## hexagonal Ru (ruthenium) in #194, defect pair of interstitial hydrogen and off-center chlorine substituting for ruthenium, 96-site cell, pair separation 2.37 Å, no common host neighbours, Cl with 3 and H with 5 Ru neighbours
PBEsol on rescaled r2SCAN geometries results
remark: not checked against measurements; may include binding to the vacancy beside Cl
binding energy (positive if they attract): 0.303 eV